Calculated properties

formula & symmetry & method & result \\
\hline
AuInTm & P6̄2m & DFT (r2SCAN) & Tm-5d N(E_F) per eV per Tm atom 0.46; Au-5d N(E_F) per eV per Au atom 0.053; In-5s N(E_F) per eV per In atom 0.024; In-5p N(E_F) per eV per In atom 0.26 \\
Cu₃K₃Nb₂Se₈ & C2/c & r²SCAN+rVV10 & average K Bader charge 0.84 e; average Cu Bader charge 0.33 e; average Nb Bader charge 1.61 e; average Se Bader charge -0.84 e \\
Rh7Te & Fm-3m & DFT (r2SCAN) & imaginary part of the dielectric constant due to interband transitions at 0.5 eV 103; imaginary part of the dielectric constant due to interband transitions at 0.75 eV 95; imaginary part of the dielectric constant due to interband transitions at 1 eV 66; imaginary part of the dielectric constant due to interband transitions at 1.25 eV 57; imaginary part of the dielectric constant due to interband transitions at 1.5 eV 55; imaginary part of the dielectric constant due to interband transitions at 2 eV 35 \\
Ni₂W & Immm & DFT (r2SCAN) & real part of the dielectric function at 633 nm 6.0; imaginary part of the dielectric constant at a wavelength of 633 nm 31 \\
C₁₈H₁₈OSi & P2₁ & r²SCAN+rVV10 & m_e* 18.00 mₑ \\
CsNb₆S₈ & P3̄ & DFT (r2SCAN) & bulk resistivity times mean free path along the axis where the product is largest 958 ×10⁻¹⁶ Ω m² \\
Fe2Ni9Ga & P4/mmm & DFT (r2SCAN) & 400–700 nm absorption cross section per volume of a sphere in water in the small-particle limit 13 μm²/μm³; 700–1350 nm absorption cross section per volume of a sphere in water in the small-particle limit 3.4 μm²/μm³ \\
C₃H₅F₅N₂O₂V₂ & P2₁ & r²SCAN+rVV10 & electron effective mass parallel to the layers 8.2 mₑ; electron density-of-states effective mass 12 mₑ; conduction band effective density of states N_c at 300 K 1e+21 cm⁻³; splitting between the lowest CB and the next like-spin CB 0.00 eV; opposite-spin CB edge relative to the overall CB minimum 0.04 eV; valence-band density-of-states effective mass 19 mₑ \\